First-principles data

[WC] LuHfNi2Ga4 (#38) (remark: doubtful: it includes the strain energy of another functional's geometry): formation energy from the elements = -0.62 eV atom⁻¹
[GGA-PBEsol] Cs2ReF6 (P-3m1), -0.75% biaxial strain in the (0001) plane: max. atomic spin moment m_s = 2.455 Bohr magnetons, strain energy per atom = 0.539 meV atom⁻¹, mean in-plane stress (negative in compression) = -0.357 GPa
[PET-OMat-S (machine-learned potential)] SrLi2Au2Al2 (#166): average volume per atom = 21.2 Å³ per atom
[r2SCAN meta-GGA] Ca4Ag3Ge (#166), +1.6% strain applied along the [11-20] axis: unit-cell parameter c = 25.57 Å, crystal density = 4.655 g/cc, average nearest-neighbor distance = 3.118 Å, shortest Ge–neighbor distance in the first coordination shell = 3.119 Å, longest Ge–X distance (X = first-shell neighbor) = 3.170 Å, avg. transverse strain ε_T = -0.392 %
[GGA-PBEsol] UPt4B (#191): average volume per atom = 15.8 Å³ per atom
[rVV10] IrTeBr (#59): electronic DOS in a window of about ±0.2 eV centered on the Fermi energy = 0.219 states/eV per atom, Voigt–Reuss–Hill shear modulus = 23.80 GPa, Hill-averaged Young's modulus = 59.84 GPa, Poisson's ratio ν_H in the Hill approximation = 0.257
[DFT-LDA] SiH3Br (#36): effective mass of electrons = 0.52 m_0
[MS1] TlYbF3 (#221) (remark: 4f levels left out): median optical excitation energy = 8.175 eV
[mBEEF] InAlWSe6 (#163): electronic DOS in a window of about ±0.4 eV centered on the Fermi energy = 0.406 states/eV per atom
[r2SCAN meta-GGA] hcp Fe (P63/mmc): electronic DOS in a window of about ±0.2 eV centered on the Fermi energy = 1.163 states/eV per atom, average band velocity magnitude at E_F = 3.712 10⁵ m/s, Voigt–Reuss–Hill shear modulus = 198.0 GPa, Hill-averaged Young's modulus = 492.6 GPa, elastic constant C11 = 588.3 GPa, elastic constant C12 = 195.3 GPa [lab value: Fe (Im-3m): shear modulus = 83 GPa (298 K), Young's modulus = 197 GPa (298 K)]
[PBEsol+D3(BJ)] C4H10N2O2 (#62), +1.6% isotropic strain within the (100) plane: hole effective mass (harmonic mean over directions) = 3.261 m_0
[DFT-LDA] CaPb2S3 (#139): formation energy from the elements = -1.18 eV atom⁻¹
[r2SCAN+D4+SOC] C2H12B2N2 (P21/c) (remark: doubtful): effective mass of electrons = 1.26 m_0
[r2SCAN meta-GGA] MoCr3Al2C2 (#156), ε_biax = +1% in the (10-10) plane, all other strains zero: average nearest-neighbor distance = 2.158 Å, shortest Mo–neighbor distance in the first coordination shell = 2.108 Å, longest Mo–X distance (X = first-shell neighbor) = 2.116 Å
[GGA-PBEsol] Y2FeAu (#123), +0.75% isotropic strain within the (001) plane: out-of-plane strain normal to (001) = -0.750 %
[HSE06 hybrid DFT] CaLa2O4 (#227): crystal density = 4.881 g/cc, average nearest-neighbor distance = 2.389 Å, a-axis lattice constant = 10.13 Å, average distance from the La site to its 6 nearest neighbors = 2.434 Å